Ti6VSb2 (P-62m), neutral N interstitial, 27-atom cell, from the pure elements | DFT-r2SCAN | formation energy -2.95 eV
La3Cr2N6 (lanthanum chromium nitride) (#139) | DFT-r2SCAN (remark: doubtful) | net magnetic moment 0.25 μB per atom
H4MnS2Cl2 (#12) | r²SCAN+D3(BJ) | density 2.184 g/cm³ | mean distance to the nearest neighbour 1.709 Å | lattice constant a 7.516 Å | lattice constant b 10.79 Å | lattice constant c 3.641 Å | β of the conventional cell 92.44 °
BaSrIr2Rh4In8 (#10) | r²SCAN+SOC (remark: doubtful: it includes the strain energy of another functional's geometry) | energy of mixing from BaIrRh2In4 and SrIrRh2In4 in the R-3m structure 1.286 meV/atom
AgPbSeF (#129), H_{i}[0], 32-atom supercell, elemental reference states | PET-OMAD-S (machine-learned potential) | formation energy 0.80 eV
In3Ga4AlSb8 (indium gallium aluminum antimonide) (#6), Ga_{In}[0] (site 2 of 3), 32-atom supercell, elemental reference states | DFT-HSE06 (remark: doubtful: it includes the strain energy of another functional's geometry) | formation energy -0.08 eV
alpha-SrSiO3 (#15), Sc_{Sr} (site 1 of 2), site fraction 1/6 | DFT-r2SCAN | substitution energy 2.27 eV
ilmenite MgTiO3, Be_{Mg}, site fraction 1/8 | SCAN+rVV10 (remark: doubtful: it includes the strain energy of another functional's geometry) | substitution energy 1.40 eV
AgAl2Te4 (P-42m), neutral N interstitial, 28-atom cell, from the pure elements | DFT-PBEsol | formation energy 0.65 eV
MgZn6O7 (magnesium zinc oxide) (#8), H_{i}[0], 28-atom supercell, elemental reference states | DFT-r2SCAN | formation energy 1.69 eV
orthorhombic MgSiN2 (Pna21), Re substituting for Mg, 12.5% Re | r²SCAN0 (remark: doubtful: differences from other cells or methods may come from unequal k-meshes, smearings or other settings) | largest spin moment on one atom 0.487 μB
NaH3Co2Mo2O10 (#12) | GW (G0W0@r²SCAN) | computed widest gap near the Fermi level 3.418 eV | computed gap between filled and empty levels 3.418 eV
Pt3Bi4Te2 (P31m) | DFT-PBEsol | density of states within about 0.4 eV of the Fermi level 0.453 states/eV per atom
W2MoPd (P4/nmm) | PET-MAD-S 1.6 (machine-learned potential) | volume 15.6 Å³ per atom
intermetallic Cu3In (#194) | DFT-r2SCAN | formation energy -0.01 eV per atom
Ag5In (R32), Ga substituting for In, 1 in 4 | DFT-HSE06 | substitution energy 0.25 eV
Hf2VS4Se2 (#164), Hf_{V}[0], 36 atoms/cell | rVV10 | density of states within about 0.4 eV of the Fermi level 0.259 states/eV per atom | spin polarisation near the Fermi level 61.99 % | net spin moment of the cell 3.201 μB | largest spin moment on one atom 1.199 μB
LuAl3C3 (lutetium aluminum carbide) (#194), v_{Al}[0] (3-fold site), 56 atoms/cell | r²SCAN+D3(BJ)-ATM (remark: doubtful: the moment doesn't fit the electron count, so bands are partly filled on this k-mesh) | computed gap between filled and empty levels 0.000 eV
B5N2PAs2 (Cm), neutral N vacancy (site 1 of 2), 30-atom cell, from the pure elements | PET-OMat-S (machine-learned potential) | formation energy 3.94 eV
FrCuO (francium copper oxide) (#63), (100) facet, 9.1 Å slab | DFT-HSE06 | surface energy 0.20 J/m²
(001)-oriented intermetallic AuCu3Al2 surface (#141), 23.0 Å slab | DFT-PBEsol (remark: doubtful) | density of states within about 0.2 eV of the Fermi level 0.257 states/eV per atom
In6AlSb7 (I-4m2), neutral In vacancy (site 2 of 3), 28-atom cell, from the pure elements | DFT-r2SCAN | formation energy 2.96 eV
Al2PSb (R3m), (11-20) surface, 4.1 Å film | DFT (LDA) | electron affinity 3.96 eV
(100)-oriented intermetallic Pt2ZnGa2 surface (#127), 13.9 Å slab | DFT-PBEsol | surface energy 1.64 J/m²
Ti6In2Se (Fm-3m) | MACE-MPA-0+D3(BJ) (machine-learned potential) | volume 17.9 Å³ per atom
CaSn2S4 (calcium tin sulfide) (#40), Bi_{Sn} (4-fold site), 6.25% Bi doping | DFT-r2SCAN | lattice constant a 9.483 Å | lattice constant b 10.03 Å | lattice constant c 7.688 Å | mean distance from the doped site to its 4 nearest neighbours 2.685 Å | change in volume per atom 2.656 %
Lu2Ge2O7 (#12) | HLE16 | mean electron effective mass 0.58 electron masses
Hf3Ru4Al (R-3m), neutral Al-on-Hf antisite (14-fold site), 32-atom cell | DFT-r2SCAN | density of states within about 0.4 eV of the Fermi level 0.442 states/eV per atom
HfNb2VC4 (hafnium niobium vanadium carbide) (#139), (100) facet, 6.6 Å slab | r²SCAN+SOC (remark: doubtful: it includes the strain energy of another functional's geometry) | surface energy 1.48 J/m²
Y3Se2 (yttrium selenide) (#167) | DFT-PBEsol | formation energy -1.39 eV per atom
BaFeRhAs2 (barium iron rhodium arsenide) (#119), (100) facet, 7.9 Å slab | DFT-PBEsol (remark: doubtful) | surface energy 1.10 J/m²
Li2TiTeO6 (R3), Mn substituting for Li (3-fold site), 1 in 8 | DFT-r2SCAN | substitution energy 1.54 eV